First-principles data

AlBNP (P3m1) by WC (remark: doubtful: it includes the strain energy of another functional's geometry) => energy of formation -0.80 eV per atom
FeNiB2 (Pmc21, no. 26) by GGA-PBEsol => energy of formation -0.40 eV per atom
CaBi2 (Cmcm) by DFT-LDA (remark: doubtful: it includes the strain energy of another functional's geometry) => energy of formation -0.61 eV per atom
ordered W0.25Mo0.75 (Immm, no. 71) by PET-MAD-S 1.6 (machine-learned potential) => energy of formation 0.00 eV per atom
Ge3Si3N8 (P-6) by rev-vdW-DF2 => energy of formation -0.60 eV per atom
PtZnGa2Al2 (R3m, no. 160) by SevenNet-l3i5 (machine-learned potential) => energy of formation -0.43 eV per atom
Pt6Ta2Si (P-6, no. 174) by r²SCAN (remark: doubtful: it includes the strain energy of another functional's geometry) => energy of formation -0.51 eV per atom
beta-TaNO by r²SCAN => energy of formation -2.20 eV per atom
Fe4Co (C2/m) by GGA-PBE (remark: doubtful: it includes the strain energy of another functional's geometry) => energy of formation 0.17 eV per atom
ordered Zn0.5Cd0.5Rh2O4 (F-43m, no. 216) by SevenNet-l3i5 (machine-learned potential) => energy of formation -0.85 eV per atom
Sr2CaPbO (P4/mmm, no. 123) by LAK => energy of formation -1.62 eV per atom
RuIr (P4/mmm) by GGA-PBEsol (remark: doubtful: it includes the strain energy of another functional's geometry) => energy of formation -0.01 eV per atom
PtNi3 (C2/m, no. 12) by r²SCAN (remark: doubtful: it includes the strain energy of another functional's geometry) => energy of formation -0.07 eV per atom
PtCuSn2 (P-3m1, no. 164) by GGA-PBEsol => energy of formation -0.35 eV per atom
CaMgRh4O8 (F-43m, no. 216) by MACE-MPA-0 (machine-learned potential) => energy of formation -1.44 eV per atom
h-MgO by r²SCAN (remark: doubtful: it includes the strain energy of another functional's geometry) => energy of formation -2.97 eV per atom [experimental value: MgO (Fm-3m): formation enthalpy = -601.7 kJ/mol (298 K, coarse-crystalline)]